Simulation summary

When the reaction O-H* + SiMe3Cl → O-SiMe2Cl* + CH4 (first ligand exchange) on hydroxylated α-cristobalite SiO2(101) with 4.9 single silanols per nm² (1.63 nm² cell) is calculated with transition-state theory on RPBE//r2SCAN+rVV10 (remark: r2SCAN+rVV10 missed its lab check on barriers; a lower path may exist; other bonds change too), the decadic logarithm of the rate per available site in 1/s, from the gas phase over the barrier, at 1 Torr and 100 °C is -28.8, the decadic logarithm of the rate per available site in 1/s, from the gas phase over the barrier, at 1 Torr and 200 °C is -22.6, the decadic logarithm of the rate per available site in 1/s, from the gas phase over the barrier, at 1 Torr and 300 °C is -18.6 and the decadic logarithm of the rate per available site in 1/s, from the gas phase over the barrier, at 1 Torr and 400 °C is -15.7.

When the reaction Si-H* + B2H6 → Si-B2H5* + H2 (ligand exchange on a hydrogen-ended surface) on Si(100)-(2×1), with one H on each dimer atom (1.18 nm² cell) is calculated with transition-state theory on r2SCAN+rVV10 (remark: not checked against measurements; other bonds change too), the decadic logarithm of the rate per available site in 1/s, from the gas phase over the barrier, at 1 Torr and 100 °C is -13.1, the decadic logarithm of the rate per available site in 1/s, from the gas phase over the barrier, at 1 Torr and 200 °C is -9.7, the decadic logarithm of the rate per available site in 1/s, from the gas phase over the barrier, at 1 Torr and 300 °C is -7.5, the decadic logarithm of the rate per available site in 1/s, from the gas phase over the barrier, at 1 Torr and 400 °C is -5.9, the log10 of the surface reaction rate constant in s⁻¹, starting from the adsorbed state, at 100 °C is -4.9 and the log10 of the surface reaction rate constant in s⁻¹, starting from the adsorbed state, at 200 °C is -1.3.